Simulation summary

Crystal; Space group; Theory; Result; experimental value
Ba3CeHf2O9; P-3m1; DFT-r2SCAN; "density-of-states mass of conduction electrons 39 mₑ; effective density of states in the conduction band at 300 K 6.2e+21 per cm³; ΔE to next CB 0.27 eV; mh 2.1 mₑ; hole DOS mass mdh 4.4 mₑ; Nv at 300 K 2.3e+20 per cm³"; -
KLiThS3; Cmcm; r2SCAN+rVV10; "density-of-states mass of conduction electrons 1.0 mₑ; effective density of states in the conduction band at 300 K 2.5e+19 per cm³; ΔE to next CB 0.22 eV; mh 1.9 mₑ; hole DOS mass mdh 5.6 mₑ; Nv at 300 K 3.3e+20 per cm³"; -
potassium uranium oxide KUO3; Pm-3m, no. 221; r2SCAN+U; "density-of-states mass of conduction electrons 4.6 mₑ; effective density of states in the conduction band at 300 K 2.5e+20 per cm³; energy separation to the next conduction band of the same spin 0.00 eV; energy separation to the next valence band of the same spin 0.96 eV"; -
calcium molybdenum oxide CaMo2O4; Cmcm, no. 63; r2SCAN+U; "density-of-states mass of conduction electrons 4.9 mₑ; effective density of states in the conduction band at 300 K 2.7e+20 per cm³; energy separation to the next conduction band of the same spin 0.00 eV; mh 4.9 mₑ; hole DOS mass mdh 5.2 mₑ; Nv at 300 K 2.9e+20 per cm³"; -
Ba2SrTe3; P-3m1; r2SCAN+rVV10; "density-of-states mass of conduction electrons 0.95 mₑ; effective density of states in the conduction band at 300 K 2.3e+19 per cm³; ΔE to next CB 1.29 eV; mh 0.68 mₑ; hole DOS mass mdh 1.1 mₑ; Nv at 300 K 2.8e+19 per cm³"; -
sodium rhenium chloride Na3ReCl7; Cm, no. 8; r2SCAN+rVV10; "density-of-states mass of conduction electrons 16 mₑ; effective density of states in the conduction band at 300 K 1.6e+21 per cm³; energy separation to the next conduction band of the same spin 0.00 eV; hole DOS mass mdh 19 mₑ; Nv at 300 K 2e+21 per cm³; energy separation to the next valence band of the same spin 0.08 eV"; -
3R-molybdenum(IV) selenide; R3m, no. 160; r2SCAN+rVV10; "density-of-states mass of conduction electrons 2.2 mₑ; effective density of states in the conduction band at 300 K 8.1e+19 per cm³; ΔE to next CB 0.76 eV; mh 0.93 mₑ; hole DOS mass mdh 0.93 mₑ; Nv at 300 K 2.3e+19 per cm³"; MoSe2 (phase not stated): hole mass 0.67 m_e (monolayer, spin-resolved, lighter of two spin-split valence bands)
sodium beryllium fluoride Na2Be2F7; C2/m, no. 12; DFT-r2SCAN; "density-of-states mass of conduction electrons 11 mₑ; effective density of states in the conduction band at 300 K 8.9e+20 per cm³; mh 8.1 mₑ; hole DOS mass mdh 5.9 mₑ; Nv at 300 K 3.6e+20 per cm³; energy separation to the next valence band of the same spin 0.09 eV"; -
K4Fe4(PO4)5; Cc, no. 9; r2SCAN+U; "density-of-states mass of conduction electrons 17 mₑ; effective density of states in the conduction band at 300 K 1.7e+21 per cm³; energy separation to the next conduction band of the same spin 0.06 eV; hole DOS mass mdh 18 mₑ; Nv at 300 K 1.9e+21 per cm³; energy separation to the next valence band of the same spin 1.36 eV"; -
calcium magnesium nitride Ca7Mg2N6; C2/m, no. 12; DFT-r2SCAN; "density-of-states mass of conduction electrons 0.32 mₑ; effective density of states in the conduction band at 300 K 4.5e+18 per cm³; ΔE to next CB 1.40 eV; mh 3.0 mₑ; hole DOS mass mdh 4.1 mₑ; Nv at 300 K 2.1e+20 per cm³"; -
cesium rubidium silver sulfide CsRb2AgS2; Pnnm, no. 58; r2SCAN+rVV10; "density-of-states mass of conduction electrons 0.50 mₑ; effective density of states in the conduction band at 300 K 8.9e+18 per cm³; ΔE to next CB 0.86 eV; mh 4.2 mₑ; hole DOS mass mdh 13 mₑ; Nv at 300 K 1.1e+21 per cm³"; -
CaTe; P63/mmc; r2SCAN+rVV10; "density-of-states mass of conduction electrons 1.2 mₑ; effective density of states in the conduction band at 300 K 3.2e+19 per cm³; ΔE to next CB 1.19 eV; mh 0.51 mₑ; hole DOS mass mdh 0.80 mₑ; Nv at 300 K 1.8e+19 per cm³"; -
silver bismuth telluride Ag5BiTe4; Pmmn, no. 59; r2SCAN+rVV10; "density-of-states mass of conduction electrons 0.32 mₑ; effective density of states in the conduction band at 300 K 4.5e+18 per cm³; ΔE to next CB 0.68 eV; mh 0.16 mₑ; hole DOS mass mdh 1.0 mₑ; Nv at 300 K 2.5e+19 per cm³"; -
Sr4Al6MoO16; I-4m2; DFT-r2SCAN; "density-of-states mass of conduction electrons 6.0 mₑ; effective density of states in the conduction band at 300 K 3.7e+20 per cm³; ΔE to next CB 0.16 eV; mh 2.0 mₑ; hole DOS mass mdh 1.9 mₑ; Nv at 300 K 6.5e+19 per cm³"; -
cubic potassium silicofluoride; -; DFT-r2SCAN; "density-of-states mass of conduction electrons 0.57 mₑ; effective density of states in the conduction band at 300 K 1.1e+19 per cm³; ΔE to next CB 2.58 eV; mh 9.7 mₑ; hole DOS mass mdh 25 mₑ; Nv at 300 K 3.1e+21 per cm³"; -
barium thorium tungsten nitride BaThWN4; P21/m, no. 11; DFT-r2SCAN; "density-of-states mass of conduction electrons 2.0 mₑ; effective density of states in the conduction band at 300 K 7.3e+19 per cm³; ΔE to next CB 0.02 eV; mh 3.8 mₑ; hole DOS mass mdh 5.5 mₑ; Nv at 300 K 3.2e+20 per cm³"; -
barium lutetium silver selenide BaLuAgSe3; Cmcm, no. 63; r2SCAN+rVV10; "density-of-states mass of conduction electrons 0.69 mₑ; effective density of states in the conduction band at 300 K 1.4e+19 per cm³; ΔE to next CB 0.36 eV; mh 0.63 mₑ; hole DOS mass mdh 0.69 mₑ; Nv at 300 K 1.4e+19 per cm³"; -
MnSb4Se7; C2/m; r2SCAN+rVV10; "density-of-states mass of conduction electrons 0.19 mₑ; effective density of states in the conduction band at 300 K 2.1e+18 per cm³; energy separation to the next conduction band of the same spin 0.30 eV; mh 0.77 mₑ; hole DOS mass mdh 2.4 mₑ; Nv at 300 K 9.2e+19 per cm³"; -
yttrium cadmium phosphide YCd3P3; P63/mmc, no. 194; DFT-r2SCAN; "density-of-states mass of conduction electrons 3.2 mₑ; effective density of states in the conduction band at 300 K 1.5e+20 per cm³; ΔE to next CB 0.00 eV; mh 0.45 mₑ; hole DOS mass mdh 0.81 mₑ; Nv at 300 K 1.8e+19 per cm³"; -
aluminium monotelluride; P-6m2, no. 187; r2SCAN+rVV10; "density-of-states mass of conduction electrons 2.3 mₑ; effective density of states in the conduction band at 300 K 8.6e+19 per cm³; ΔE to next CB 0.00 eV; mh 0.41 mₑ; hole DOS mass mdh 0.72 mₑ; Nv at 300 K 1.5e+19 per cm³"; -
nickel(III) phosphate; P21/c, no. 14; r2SCAN+U; "density-of-states mass of conduction electrons 7.2 mₑ; effective density of states in the conduction band at 300 K 4.8e+20 per cm³; energy separation to the next conduction band of the same spin 0.00 eV; mh 7.4 mₑ; hole DOS mass mdh 6.4 mₑ; Nv at 300 K 4e+20 per cm³"; -
Sr2GeCl6; P21/c; r2SCAN+rVV10; "density-of-states mass of conduction electrons 2.7 mₑ; effective density of states in the conduction band at 300 K 1.1e+20 per cm³; ΔE to next CB 0.00 eV; mh 4.8 mₑ; hole DOS mass mdh 4.8 mₑ; Nv at 300 K 2.7e+20 per cm³"; -
Tl2PaBr4F2; C2/m, no. 12; r2SCAN+rVV10; "density-of-states mass of conduction electrons 9.4 mₑ; effective density of states in the conduction band at 300 K 7.2e+20 per cm³; energy separation to the next conduction band of the same spin 0.00 eV; absolute energy difference between the majority- and minority-spin conduction band edges 0.30 eV; hole DOS mass mdh 15 mₑ; Nv at 300 K 1.5e+21 per cm³"; -
NaPb2CrCl8; P2/m; r2SCAN+U+rVV10; "density-of-states mass of conduction electrons 4.5 mₑ; effective density of states in the conduction band at 300 K 2.4e+20 per cm³; energy separation to the next conduction band of the same spin 0.03 eV; mh 1.3 mₑ; hole DOS mass mdh 1.6 mₑ; Nv at 300 K 4.9e+19 per cm³"; -